First-principles data

Calculations on Ca on Y's site next to interstitial H in cubic Y2O3 (Ia-3) (in its lowest form at each charge) with HSE06 (remark: not checked against measurements) yield a relaxation volume (charge 0) of 4.4 Å³, a slope of the formation energy with tensile biaxial strain in the (001) plane (charge 0, minimum over orientations) of -64 meV/%, a slope of the formation energy with tensile biaxial strain in the (001) plane (charge 0, maximum over orientations) of -12 meV/%, a slope of the formation energy with tensile strain under uniaxial stress along [110] (charge 0, minimum over orientations) of -38 meV/% and a slope of the formation energy with tensile strain under uniaxial stress along [110] (charge 0, maximum over orientations) of 0 meV/%.
Calculations on S_i in zinc blende indium phosphide (minimum-energy geometry along the jump path) with r²SCAN (remark: this method missed its lab check) yield a relaxation volume (charge 0) of 22.3 Å³.
With r²SCAN, we obtain for Au on Si's site in zinc-blende SiGe (F-43m) (an ordered alloy, in its lowest form at each charge) (remark: the spin is unsure; not checked against measurements) a relaxation volume (charge +1, Fermi level at the valence band top) of 5.4 Å³, a relaxation volume (charge +1, Fermi level at the conduction band bottom) of 2.6 Å³, a slope of the formation energy with tensile biaxial strain in the (001) plane (charge +1, Fermi level at the valence band top, minimum over orientations) of -109 meV/%, a slope of the formation energy with tensile biaxial strain in the (001) plane (charge +1, Fermi level at the valence band top, maximum over orientations) of 108 meV/%, a slope of the formation energy with tensile strain under uniaxial stress along [110] (charge +1, Fermi level at the valence band top, minimum over orientations) of -53 meV/% and a slope of the formation energy with tensile strain under uniaxial stress along [110] (charge +1, Fermi level at the valence band top, maximum over orientations) of 52 meV/%.
Calculations on Mg on Si's site next to Ti on Si's site in β-Si3N4 (P63/m) (in its lowest form at each charge) with HSE06 (remark: not checked against measurements) yield a relaxation volume (charge -1, Fermi level at the valence band top) of 16.7 Å³ and a relaxation volume (charge -1, Fermi level at the conduction band bottom) of 14.5 Å³.
With r²SCAN, we obtain for interstitial Br diffusion in Al3Ru2 (I4/mmm) (top of the in-plane migration barrier, (001) plane, Br in a 5Al+1Ru environment, host Ru off-lattice) (remark: rough, from a coarse k-mesh) a relaxation volume of 31.2 Å³.
With r²SCAN, we obtain for interstitial F diffusion in Nb4N3 (I4/mmm) (F on the N site with that atom kicked out in the ground state, at the highest saddle point for 3D diffusion, where F has 4 Nb and 3 N neighbors and host N is off-lattice) (remark: rough, from a coarse k-mesh) a relaxation volume of 16.4 Å³.
Calculations on I trapped at a vacancy in Pt (Fm-3m) (I next to 12 Pt) with r²SCAN (remark: run without spin, though r2SCAN would give the crystal moments; rough, from a coarse k-mesh) yield a relaxation volume of 8.8 Å³.
With HSE06, we obtain for the Cu_i-C_O associate in α-quartz silica (P3_221) (most stable geometry for each charge state) (remark: the spin is unsure; not checked against measurements) a relaxation volume (charge +1, Fermi level at the valence band top) of 18.8 Å³ and a relaxation volume (charge +1, Fermi level at the conduction band bottom) of 35.6 Å³.
With r²SCAN, we obtain for the Sn_Ge-S_Ge associate in diamond-cubic germanium (most stable geometry for each charge state) a relaxation volume (charge +2, Fermi level at the valence band top) of 15.0 Å³, a relaxation volume (charge +2, Fermi level at the conduction band bottom) of 29.9 Å³, a slope of the formation energy with tensile biaxial strain in the (001) plane (charge +2, Fermi level at the valence band top) of -88 meV/%, a slope of the formation energy with tensile strain under uniaxial stress along [110] (charge +2, Fermi level at the valence band top, minimum over orientations) of -47 meV/% and a slope of the formation energy with tensile strain under uniaxial stress along [110] (charge +2, Fermi level at the valence band top, maximum over orientations) of -39 meV/%.
Calculations on the V_O-Sr_Hf associate in HZO (Pc) (atomically ordered alloy, global-minimum geometry for each charge state q) with DD-r²SCAN (remark: not checked against measurements) yield a relaxation volume (charge 0) of 9.1 Å³, a slope of the formation energy with tensile biaxial strain in the (001) plane (charge 0) of -117 meV/% and a slope of the formation energy with tensile strain under uniaxial stress along [100] (charge 0) of -61 meV/%.
Calculations on Ar_i in dititanium nitride (P4_2/mnm) (most favorable position, Ar surrounded by 6 Ti and 6 N atoms) with r²SCAN (remark: rough, from a coarse k-mesh) yield a relaxation volume of 12.5 Å³.
With r²SCAN, we obtain for the F_i-F_i associate in fluorite calcium fluoride (most stable geometry for each charge state) (remark: the spin is unsure; not checked against measurements) a relaxation volume (charge +1, Fermi level at the valence band top) of 18.0 Å³ and a relaxation volume (charge +1, Fermi level at the conduction band bottom) of 28.8 Å³.
Calculations on N migration by the interstitial mechanism in RuO2 (P42/mnm) (at rest N takes a site of O and pushes that atom out, at the highest saddle for diffusion in three dimensions, N next to 2 O and 2 Ru) with r²SCAN (remark: run without spin, though r2SCAN would give the crystal moments; rough, from a coarse k-mesh) yield a relaxation volume of 5.5 Å³.
With HSE06, we obtain for Be on B's site next to Be on B's site in BN (F-43m) (in its lowest form at each charge) (remark: the pair may not be bound; not checked against measurements) a relaxation volume (charge -2, Fermi level at the valence band top) of 5.8 Å³, a relaxation volume (charge -2, Fermi level at the conduction band bottom) of 4.7 Å³, a slope of the formation energy with tensile biaxial strain in the (001) plane (charge -2, Fermi level at the valence band top, minimum over orientations) of -236 meV/%, a slope of the formation energy with tensile biaxial strain in the (001) plane (charge -2, Fermi level at the valence band top, maximum over orientations) of -212 meV/%, a slope of the formation energy with tensile strain under uniaxial stress along [110] (charge -2, Fermi level at the valence band top, minimum over orientations) of -119 meV/% and a slope of the formation energy with tensile strain under uniaxial stress along [110] (charge -2, Fermi level at the valence band top, maximum over orientations) of -100 meV/%.
With r²SCAN, we obtain for C_i in osmium (P6_3/mmc) (most stable position, C coordination: 6 Os) (remark: rough, from a coarse k-mesh) a relaxation volume of 8.1 Å³.
With r²SCAN, we obtain for the V_Te-As_Te associate in zinc blende cadmium telluride (most stable geometry for each charge state) (remark: not checked against measurements) a relaxation volume (charge +1, Fermi level at the valence band top) of 16.3 Å³, a relaxation volume (charge +1, Fermi level at the conduction band bottom) of 29.1 Å³, a slope of the formation energy with tensile biaxial strain in the (001) plane (charge +1, Fermi level at the valence band top, minimum over orientations) of -28 meV/%, a slope of the formation energy with tensile biaxial strain in the (001) plane (charge +1, Fermi level at the valence band top, maximum over orientations) of -26 meV/%, a slope of the formation energy with tensile strain under uniaxial stress along [110] (charge +1, Fermi level at the valence band top, minimum over orientations) of -15 meV/% and a slope of the formation energy with tensile strain under uniaxial stress along [110] (charge +1, Fermi level at the valence band top, maximum over orientations) of -13 meV/%.